First-principles data

- A15 V3Pd (Pm-3n), Au substituting for Pd, 1 in 8: r²SCAN ΔE<sub>sub</sub> 0.31 eV
- hexagonal AgAlO<sub>2</sub> (P6<sub>3</sub>/mmc), Cu<sub>Ag</sub> center, site fraction 1/8: HSE06 (remark: doubtful: it includes the strain energy of another functional's geometry) ΔE<sub>sub</sub> -0.47 eV
- Fe3PtNi3 (I4mm): PET-OMat-S (machine-learned potential) (remark: doubtful: it relaxed to a cell whose proportions differ from the given one's by over 8%) C44 76.77 GPa, Poisson's ratio (Voigt–Reuss–Hill average) 0.341, aggregate compressional wave velocity V<sub>P</sub> 4.977 km/s, polycrystalline shear wave velocity 2.446 km/s, Debye characteristic temperature from elastic data 356.9 K
- tetragonal MnCoPt<sub>6</sub> (P4/mmm), Ga<sub>Co</sub> center, site fraction 1/4: PBEsol+DMFT (remark: not the ground state) largest long-lived d-shell local moment in the paramagnetic state 3.952 μB, max. d-shell μ<sub>inst</sub> 4.059 μB
- rhombohedral Ag<sub>3</sub>SnSe<sub>3</sub> (R-3): r²SCAN DOS near E<sub>F</sub> (about ±0.4 eV) 0.290 states/eV per atom
- triclinic ZrCu<sub>2</sub>Zn<sub>10</sub> (P-1), Mg<sub>Zn</sub> center (10-fold site), site fraction 1/20: PBEsol ΔE<sub>sub</sub> 0.54 eV
- ScHf3Al8 (P3m1), neutral Hf vacancy (next to 12 Al, 1 Hf and 3 Sc), 36-atom cell: optB88-vdW DOS near E<sub>F</sub> (about ±0.4 eV) 0.409 states/eV per atom
- RuNi4Al5 (P4/m): PBEsol lowest q = 0 optical phonon frequency ν<sub>opt</sub> (minus sign if imaginary) 131.3 cm^-1
- Na4TlI5 (Immm), (100) surface, 9.1 Å film: WC (remark: doubtful: it includes the strain energy of another functional's geometry) E<sub>surf</sub> 0.23 J/m^2
- orthorhombic ScIn<sub>2</sub>N<sub>3</sub> (Immm), neutral v<sub>Sc</sub> center, 30-atom cell, chemical potentials of the pure elements: HSE06 (remark: doubtful: it includes the strain energy of another functional's geometry) defect formation energy 10.31 eV
- monoclinic Rh<sub>2</sub>AgAuP<sub>4</sub>O<sub>16</sub> (C2/m): r²SCAN mean interatomic distance between silver and its 2 nearest neighbouring atoms 2.073 angstrom, mean interatomic distance between gold and its 2 nearest neighbouring atoms 2.002 angstrom
- tetragonal MoCuAl<sub>4</sub> (P4/mmm), (101) surface, 6.7 Å thick film: PBEsol (remark: doubtful: the cells may differ in a second way, such as a distortion that only some of them made, so their differences needn't come from the stated change) E<sub>vac</sub> − E<sub>F</sub> 4.31 eV
- tetragonal ordered In<sub>0.4</sub>Ga<sub>0.2</sub>Al<sub>0.4</sub>Sb (I-4m2): HSE06 computed minimum vertical band gap 1.001 eV
- tetragonal TiNb<sub>2</sub>Cu (P4mm), (110) surface, 6.9 Å thick film: optB88-vdW (remark: doubtful: it includes the strain energy of another functional's geometry) E<sub>surf</sub> 2.20 J/m^2
- trigonal NiSiP<sub>2</sub> (P3m1): r²SCAN DOS near E<sub>F</sub> (about ±0.2 eV) 0.351 states/eV per atom, mean Fermi speed 5.767 10⁵ m/s
- monoclinic ordered Mg<sub>0.4</sub>Cd<sub>0.6</sub>S<sub>0.6</sub>Te<sub>0.4</sub> (Cm), neutral H<sub>i</sub> center, 30-atom cell, chemical potentials of the pure elements: LDA (remark: doubtful: it includes the strain energy of another functional's geometry) defect formation energy 0.70 eV